Computed values

With r2SCAN+U, we obtain for VSbO4 (space group I4_1md) a D_calc of 5.94 g cm⁻³ and an energy relative to competing phases of -31 meV per atom. Measurements on VSbO4 (P42/mnm) find a density of 5980 kg/m³.

Calculations on Li3MnPS (space group P4/nmm) (transition: Néel) with r2SCAN+rVV10 fit to orders yield a Curie–Weiss temperature Θ_CW from exchange parameters fitted to magnetic orderings of -2959 K.

With DFT (r2SCAN), we obtain for Li4GeO4 (space group P-42_1c) a D_calc of 3.30 g cm⁻³, an energy relative to competing phases of 80 meV per atom and an E_coh of 4.46 eV atom⁻¹.

With DFT (PBE), we obtain for La2Au7Sb3 (space group P321) a total magnetic moment per atom of 0.00 μB per atom.

Calculations on NbSiBr8 (space group C2/m) with hybrid DFT (HSE06) yield a calculated minimum direct band gap of 2.03 eV.

With hybrid DFT (HSE06), we obtain for LiHoS2 (space group R-3m) (remark: 4f levels left out) a calculated minimum direct band gap of 3.90 eV.

Calculations on GdPd2Hg (space group Fm-3m) with DFT (PBE) yield a highest magnetic moment on any atom of 6.96 μ_B, a μ_0M_s of 0.00 T, a spin polarization ratio at the Fermi energy (absolute value) of 0.0 % and an energy by which FM order is favored over the best competing order of -5 meV per magnetic atom.

Calculations on MnAlI5 (space group C2/c) with r2SCAN+U+rVV10 yield a calculated minimum direct band gap of 3.12 eV.

Calculations on KNbWO6 (space group Pmn2_1) with DFT (r2SCAN) yield a V/N of 13.7 Å3/atom.

With DFT (r2SCAN), we obtain for RuIrGaGe2 (space group P-4c2) a total magnetic moment per atom of 0.00 μB per atom.

Calculations on Rb2Ge2O3 (space group I2_13) with hybrid DFT (HSE06) yield a calculated minimum direct band gap of 2.53 eV.

Calculations on MgNbO3 (space group P-1) with DFT (r2SCAN) yield a V/N of 11.1 Å3/atom.